{"formula": "lanthanum- and chlorine-doped TiO2 anatase (2 La in place of titanium and 2 Cl in place of oxygen in 8 formula units)", "case": "lowest arrangement found, stress-free, space group P-1, the ideal anatase cell's axes a ≤ b, single domain at 0 K and fixed strain", "xc": "PBEsol", "remark": "the same calculation in r2SCAN+rVV10 missed its lab check; the anatase cell is probably only metastable; the anatase cell is partly reconstructed", "large-signal permittivity along a over ±1 MV/cm": 21.5, "P_a(1 MV/cm) − P_a(0) [μC/cm2]": 1.82, "capacitive energy density at an a-axis electric field of 1 MV/cm [J/cm³]": 0.90}
{"formula": "polar orthorhombic (Pca21) HfO2 with Cd on 6.25% of the cation sites and compensating vacancies on 3.12% of the O sites", "case": "stress-free, one quasi-random Hf30Cd2O62 cell, single domain, axis 1 the long one and 3 along the polarization as counted from fluorite", "xc": "HSE06", "remark": "not checked against measurements", "C44 [GPa]": 87, "C55 [GPa]": 77, "C66 [GPa]": 112}
{"formula": "gaseous Rh(iPr-amd)(CO)", "case": "name: carbonyl(N,N'-diisopropylacetamidinato)rhodium", "xc": "B2GP-PLYP-D3(BJ)//ωB97X-D3(BJ)", "remark": "not checked against measurements", "adiabatic ionisation energy [eV]": 6.86, "EA_vert [eV]": 0.88, "EA (adiabatic) [eV]": 1.38, "VDE (anion) [eV]": 2.13}
{"formula": "amorphous In-Ga-Zn oxide (In:Ga:Zn = 1:3:6)", "case": "Zn atom (bonded to 4 O; to 5 O without the defect; 2.43 Å from the defect) at interstitial H (charge -1; as a hydroxyl; nearest metals Zn at 2.4 Å, Zn at 2.5 Å, Zn at 2.6 Å, Ga at 2.6 Å and Zn at 3.0 Å)", "xc": "r2SCAN", "remark": "not checked against measurements; a learned potential made the glass; metals trap two of the electrons, and in HSE06 such forms are almost never as stable as charge +1; includes a lasting rearrangement of the glass; without the cell's charged background, about 0.2 eV higher per unit of positive charge; with the core hole its sign may differ", "Zn 1s binding energy shift in the initial-state approximation, relative to the Zn mean in the pristine film [eV]": 0.28, "defect-induced initial-state shift in the Zn 1s binding energy of the same atom [eV]": 0.01}
{"formula": "amorphous InGaZnO4 (cooled at 270 K/ps)", "case": "O atom (bonded to 3 Ga; to 2 Ga without the defect; 2.72 Å from the defect) at an O vacancy holding one H (charge +1; as H on metal; the missing O was bonded to 1 In and 2 Ga; nearest metals Ga at 1.8 Å, Ga at 2.0 Å, In at 2.5 Å, In at 3.2 Å and Zn at 3.2 Å)", "xc": "LAK on r²SCAN geometries", "remark": "such values missed their lab check; a learned potential made the glass; includes a lasting rearrangement of the glass", "oxygen-17 quadrupolar coupling C_Q [MHz]": 5.28}
{"formula": "CH2-bridged OSG (SiCOH) with CH2 at 25% of the bridging sites (modeled as Si32C16O48H32)", "case": "one HCl molecule, at one cell's lowest site, centred 2.99 Å from the nearest atom of the undisturbed glass, closest contact H to O 1.77 Å", "xc": "rev-vdW-DF2 on r²SCAN+rVV10 geometries", "remark": "not checked against measurements; the glass is a bond-switching model", "ΔE_sol (free gas → dissolved state, negative if exothermic) [eV]": -0.54}
{"formula": "F adsorbed on free-standing single-layer SnO", "xc": "r²SCAN+rVV10", "remark": "not checked against measurements", "uncharged-defect formation energy (μ from F2 gas) [eV]": -2.34}
{"formula": "defect complex V_In + 2 H near the heterointerface of an amorphous HfO2 film on amorphous In3GaZn2O8", "case": "3.2 Å into the amorphous In3GaZn2O8 from interface 1", "xc": "HSE06", "remark": "one site in one model; the glass itself may hold the carrier; the passivant doesn't stay bonded at the defect; this method missed its lab check", "E(+1/-1) − E_V, with E_V of amorphous In3GaZn2O8 [eV]": 0.90}
{"formula": "initial complex of SiCl4 with Al(C2H5)3 on the gas-phase ligand-exchange pathway to SiCl3CH2CH3 + Al(C2H5)2Cl", "case": "singlet", "xc": "ωB97X-D3(BJ)", "molar entropy at 298 K and 1 bar referenced to the isolated reactants [J/(mol K)]": -157.0, "Hirshfeld fragment charge (first reactant) [e]": 0.21}
{"formula": "clean Co(0001) surface", "case": "intact adsorbed EtSH, coverage 1.19 per nm²", "xc": "r²SCAN on r²SCAN+rVV10 geometries", "remark": "at best metastable, as a reacted form is lower", "work function after adsorption [eV]": 3.66}
{"formula": "OH/4H-SiC(0001) (1 OH on every top-layer Si)", "case": "I atom (bonded to Hf; one of 4 alike) of intact adsorbed HfI4, coverage 1.02 per nm²", "xc": "r²SCAN ΔSCF on r²SCAN+rVV10 geometries", "remark": "not checked against measurements; an idealized termination", "I 3d5/2 binding energy shift relative to I bonded to Hf in gas-phase HfI4 [eV]": -3.12, "I 3d5/2 initial-state shift vs. Hf-bound I in HfI4(g) [eV]": -2.06, "final-state component ΔE_final of the I 3d5/2 shift from I bonded to Hf in HfI4 gas [eV]": -1.06}
{"formula": "PdTl2Se2", "sg": "Pbam, No. 55", "case": "r2SCAN structure, axes c < a < b", "xc": "PBEsol + Boltzmann transport with a constant mean free path", "remark": "not checked against measurements; without dispersion, so weakly bound layers or chains may lie too far apart; it has a gap, or nearly one, in some functional, so may be no metal", "transverse orbital magnetoresistance Δρ/ρ at Bλ = 100 T nm (averaged over three axes) [%]": 2.4, "transverse orbital magnetoresistance Δρ/ρ at Bλ = 1000 T nm (averaged over three axes) [%]": 120, "three-axis-averaged longitudinal orbital magnetoresistance at Bλ = 100 T·nm [%]": 0.54, "three-axis-averaged longitudinal orbital magnetoresistance at Bλ = 1000 T·nm [%]": 9.0}